Simulation summary

[PBEsol] CdHfIn2O6 (#187): DOS within ~0.2 eV of EF = 0.111 states/eV per atom
[PBE] N5Nb2Ti3 (#166), -2.4% (10-10) biaxial strain: DOS within ~0.2 eV of EF = 0.404 states/eV per atom, E(ε) − E(0) = 20.94 meV per atom, mean in-plane stress σ∥ (positive = tensile) = -14.00 GPa
[PBE] Al2CuNi (#123), -1% (001) biaxial strain: DOS within ~0.2 eV of EF = 0.221 states/eV per atom, E(ε) − E(0) = 1.331 meV per atom, mean in-plane stress σ∥ (positive = tensile) = -1.444 GPa
[LDA] AsCoCr (#129), ε_biax = +4.5% in the (001) plane, all other strains zero: DOS within ~0.2 eV of EF = 1.188 states/eV per atom, spin polarisation near the Fermi level = 63.72 %, largest atomic spin magnetic moment = 2.057 Bohr magnetons, E(ε) − E(0) = 60.89 meV per atom, mean in-plane stress σ∥ (positive = tensile) = 15.86 GPa
[r2SCAN] As2MoRbRu (#119), +2.4% [110] uniaxial strain: DOS within ~0.2 eV of EF = 0.570 states/eV per atom
[PBE] Pt2Zn3 (#194): DOS within ~0.2 eV of EF = 0.341 states/eV per atom
[r2SCAN] Nb2CGe (P63/mmc), on the lattice of Nb2CIn: DOS within ~0.2 eV of EF = 0.506 states/eV per atom
[r2SCAN] Cr2Tl (I4/mmm), +1.5% biaxial strain in the (001) plane: DOS within ~0.2 eV of EF = 0.833 states/eV per atom, average band velocity magnitude at EF = 3.357 10⁵ m/s, E(ε) − E(0) = 4.789 meV per atom, mean in-plane stress σ∥ (positive = tensile) = 3.365 GPa